crystal & space group & functional & result \\
\hline
KIrS$_2$ & R$\bar{3}$m, no. 166 & HSE06 & computed smallest valence-to-conduction band separation at the same k-point 2.50 eV; computed E$_g$^SOC 2.35 eV \\
TlGaCr$_2$O$_8$ & C2/m, no. 12 & HSE06 & computed smallest valence-to-conduction band separation at the same k-point 3.51 eV \\